{"formula": "Sn2PbZr2Y3(001) surface", "sg": "Cmcm", "xc": "r2SCAN meta-GGA", "workfunction [eV]": 3.27}
{"formula": "HfNiSi", "sg": "Pnma", "case": "(210) surface, no spin", "xc": "r2SCAN meta-GGA", "workfunction [eV]": 4.36}
{"formula": "Tc4Ti4Si7(001) surface", "sg": "I4/mmm", "xc": "r2SCAN meta-GGA", "workfunction [eV]": 3.92}
{"formula": "TiZnGa2", "sg": "P4/mmm", "case": "(111) surface", "xc": "r2SCAN meta-GGA", "workfunction [eV]": 4.30}
{"formula": "RhMgP(001) surface", "sg": "Pnma", "xc": "r2SCAN meta-GGA", "workfunction [eV]": 3.47}
{"formula": "GaNi2Si(11-1) surface", "sg": "P21/m", "case": "ISPIN = 1", "xc": "DFT (PBEsol)", "workfunction [eV]": 4.59}
{"formula": "Co2DyB2(116) surface", "sg": "I4/mmm", "case": "ISPIN = 1", "xc": "r2SCAN meta-GGA", "workfunction [eV]": 3.72}
{"formula": "Bi4Pb3Pd3(061) surface", "sg": "Cmcm", "xc": "r2SCAN+rVV10", "workfunction [eV]": 4.11}